Simulation summary

PBEsol run on Cu1 Ga1 La1 Pd1 (R3m, No. 160) (remark: without LO-TO splitting) finished: highest phonon wavenumber at q = 0 (without LO–TO splitting) = 208 cm⁻¹
r²SCAN+SOC run on ordered Mg₀.₄Cd₀.₄Hg₀.₂Te (Imm2, No. 44), +0.8% (100) biaxial strain finished: theoretical E_g = 1.16 eV
HSE06 run on Al3 As1 B1 P3 (Pmm2, No. 25) finished: theoretical E_g = 1.58 eV
HSE06+BSE run on GaAl3N4 (P-43m), -0.75% biaxial strain in the (111) plane finished: RI at 589 nm (incl. excitons) = 2.262